Calculated properties

At the r2SCAN+rVV10 level, GaSnSe (R-3m) (remark: metallic, and in good metals electrons carry most of the heat) shows a bulk-to-shear modulus ratio of 2.04, a speed of longitudinal sound waves of 2.95 km s⁻¹, a transverse acoustic velocity of 1.61 km s⁻¹, a mean sound velocity vm of 1.79 km s⁻¹, a ΘD of 175 K and a minimum lattice thermal conductivity of 0.37 W/mK.

At the r2SCAN+rVV10 level, Rb2KAg3As2 (No. 166) shows a ΔHf of -0.4 eV atom⁻¹.

At the r2SCAN level, Sr2NiRuIn4 (No. 38) shows a spectral width of the indefinite-permittivity range of 0.00 eV and an average interband contribution to Im(ε) in the 800–2500 nm range of 33.

At the r2SCAN level, SrCu2GeSi (No. 107) shows a spectral position of the reflectivity minimum of 610 nm and a reflectivity at the dip of 34 %.

According to r2SCAN, CsGaAl2Cl8 (No. 148) has an Eg (r2SCAN, no SOC) of 4.84 eV.

At the r2SCAN level, HfRhPd2 (No. 123) shows an interband ε2 at 3 eV of 31 and an interband ε2 at 5 eV of 9.5.

According to r2SCAN+rVV10, CsTlAg2Cl4 (I222) has an electron effective mass along the b axis of 1.1 m0, an electron m* (∥ c) of 1.2 m0 and a me* along a of 1.4 m0.

According to r2SCAN, CrRh5 (No. 65) has a single-crystal elastic constant C44 of 187 GPa, a single-crystal elastic constant C55 of 196 GPa and a single-crystal elastic constant C66 of 184 GPa.

According to r2SCAN+rVV10, C10H10Cu3N4O12 (No. 14) has a bulk-to-shear modulus ratio of 1.98, a speed of longitudinal sound waves of 4.85 km s⁻¹, a transverse acoustic velocity of 2.66 km s⁻¹, a mean sound velocity vm of 2.97 km s⁻¹, a ΘD of 424 K and a minimum lattice thermal conductivity of 1.3 W/mK.

At the r2SCAN level, BiGaGeO5 (C2/c) shows a Bi 6s orbital occupancy per atom of 1.8, a band center ε_6s − E_VBM of occupied Bi states of -8.10 eV, a Bi 6p orbital occupancy per atom of 1.2, a band center ε_6p − E_VBM of occupied Bi states of -3.59 eV, a Ga 4s orbital occupancy per atom of 0.5 and a band center ε_4s − E_VBM of occupied Ga states of -6.13 eV.

According to r2SCAN+rVV10, Hg2InBi5 (No. 8) has a minimum Hg–In interatomic distance of 2.88 Å, a minimum Hg–Bi interatomic distance of 3.10 Å, a minimum In–Bi interatomic distance of 3.11 Å and a Bi–Bi nearest-neighbor distance of 3.13 Å.

According to r2SCAN, Rh2MnGa (No. 225) has a magnetic moment of 0.0 μB per atom.